Computed values

[LAK on r2SCAN geometries] a-InGaZnO4, O atom (bonded to 2 In and 1 Ga at 1.87 to 2.24 Å), pristine structure from quench run 3 (remark: such values missed their lab check; a learned potential made the glass): ¹⁷O quadrupole coupling C_Q (eQV_zz/h) = 5.48 MHz